DFT results

gas-phase dissociative electron attachment e⁻ + MoCl5(NMe3) → MoCl4(NMe3) + Cl⁻ by ωB97M-V//ωB97X-D3(BJ) (remark: not checked against measurements) => Eth (thermochemical, 0 K) -2.21 eV
gas-phase EI fragmentation pathway Co(SiH3)(CO)2 + e⁻ → [Co(CO)2]⁺ + SiH3 + 2e⁻ by CCSD(T)//ωB97X-D3(BJ) (remark: not checked against measurements; a ground state's spin is unsure) => Eth (thermochemical, 0 K) 8.85 eV
gas-phase ion-pair formation e⁻ + SnH3(NHMe) → SnH3⁻ + NHMe⁺ (rearranged) + e⁻ by B2GP-PLYP-D3(BJ)//ωB97X-D3(BJ) (remark: not checked against measurements) => Eth (thermochemical, 0 K) 6.96 eV
the gas-phase dissociative electron attachment e⁻ + HONO → NO2⁻ + H, parent molecule: nitrous acid by CCSD(T)//ωB97X-D3(BJ) (remark: not checked against measurements) => Eth (thermochemical, 0 K) 1.08 eV
O⁻ + Zr channel in DEA to gaseous ZrO by PBE0-D3(BJ)//ωB97X-D3(BJ) (remark: not checked against measurements; a ground state's spin is unsure; an atom's spin-orbit lowering may be too small) => Eth (thermochemical, 0 K) 6.39 eV
gas-phase electron-impact dissociative ionization e + HOF → OH⁺ + F + 2e by ωB97M-V//ωB97X-D3(BJ) (remark: not checked against measurements) => Eth (thermochemical, 0 K) 15.02 eV
gas-phase dissociative ionization e⁻ + CrCp → Cr⁺ + Cp + 2 e⁻ by B2GP-PLYP-D3(BJ)//ωB97X-D3(BJ) (remark: not checked against measurements) => Eth (thermochemical, 0 K) 9.28 eV
gas-phase dissociative electron attachment e⁻ + HfCpH2 → HfCpH⁻ + H by B2GP-PLYP-D3(BJ)//ωB97X-D3(BJ) (remark: not checked against measurements; spin-contaminated) => Eth (thermochemical, 0 K) 2.79 eV
electron-impact production of S⁺ from gaseous NS with neutral N and 2 free electrons in the final state by r²SCAN-D4//ωB97X-D3(BJ) (remark: not checked against measurements) => Eth (thermochemical, 0 K) 15.19 eV
gas-phase electron-impact dissociative ionization e + VO(OH)2 → V(OH)2⁺ + O + 2e by PBE0-D3(BJ)//ωB97X-D3(BJ) (remark: not checked against measurements) => Eth (thermochemical, 0 K) 13.33 eV
electron-induced dipolar dissociation of gaseous MoHF4 into F⁻ and MoHF3⁺ by B2GP-PLYP-D3(BJ)//ωB97X-D3(BJ) (remark: not checked against measurements) => Eth (thermochemical, 0 K) 9.97 eV
capture of a free electron by vapor-phase IrF(CO)2 with dissociation to IrF(CO)⁻ + CO by ωB97M-V//ωB97X-D3(BJ) (remark: not checked against measurements) => Eth (thermochemical, 0 K) -0.69 eV
electron-induced dipolar dissociation of gaseous SiBrI into Br⁻ and SiI⁺ by B2GP-PLYP-D3(BJ)//ωB97X-D3(BJ) (remark: not checked against measurements) => Eth (thermochemical, 0 K) 7.49 eV
ionizing collision of an electron with a free SOF molecule producing SF + O⁺ + 2e by B2GP-PLYP-D3(BJ)//ωB97X-D3(BJ) (remark: not checked against measurements) => Eth (thermochemical, 0 K) 18.93 eV
gas-phase dissociative ionization e⁻ + 2-C5F8 → CF3CCCF2⁺ + CF3 + 2 e⁻, parent molecule: octafluoro-2-pentyne by r²SCAN-D4//ωB97X-D3(BJ) => Eth (thermochemical, 0 K) 11.79 eV
gas-phase negative ion formation via e⁻ + FeI(CO) → Fe(CO) + I⁻ by ωB97M-V//ωB97X-D3(BJ) (remark: not checked against measurements; a ground state's spin is unsure) => Eth (thermochemical, 0 K) 0.81 eV
gas-phase ion-pair formation e⁻ + GeH2MeCl → GeH2Me⁺ + Cl⁻ + e⁻ by r²SCAN-D4//ωB97X-D3(BJ) (remark: not checked against measurements) => Eth (thermochemical, 0 K) 8.06 eV
the gas-phase dissociative electron attachment e⁻ + AlH2(CF3) → AlH2⁻ + CF3 by PBE0-D3(BJ)//ωB97X-D3(BJ) (remark: not checked against measurements) => Eth (thermochemical, 0 K) 2.16 eV
gas-phase dissociative ionization e⁻ + SiCl2(NHtBu) → SiCl(NHtBu) + Cl⁺ + 2 e⁻ by B2GP-PLYP-D3(BJ)//ωB97X-D3(BJ) (remark: not checked against measurements) => Eth (thermochemical, 0 K) 15.57 eV
gas-phase dissociative electron attachment e⁻ + MoO2Cl(NEtMe) → MoO2(NEtMe) + Cl⁻ by B2GP-PLYP-D3(BJ)//ωB97X-D3(BJ) (remark: not checked against measurements) => Eth (thermochemical, 0 K) 1.00 eV
I-loss channel forming HfI⁻ in DEA to gaseous HfI2 by PBE0-D3(BJ)//ωB97X-D3(BJ) (remark: not checked against measurements; includes a large, rough spin-orbit shift) => Eth (thermochemical, 0 K) 2.94 eV
gas-phase dissociative ionization e⁻ + AlCl2(OiPr) → AlCl(OiPr) + Cl⁺ + 2 e⁻ by B2GP-PLYP-D3(BJ)//ωB97X-D3(BJ) (remark: not checked against measurements) => Eth (thermochemical, 0 K) 17.86 eV
dissociative electron attachment to gas-phase AsH(vinyl) yielding AsH⁻ and neutral C2H3 by B2GP-PLYP-D3(BJ)//ωB97X-D3(BJ) (remark: not checked against measurements) => Eth (thermochemical, 0 K) 2.01 eV
reaction Sn(OAc)(g) + e⁻ → Sn⁻(g) + OAc(g) by B2GP-PLYP-D3(BJ)//ωB97X-D3(BJ) (remark: not checked against measurements) => Eth (thermochemical, 0 K) 2.93 eV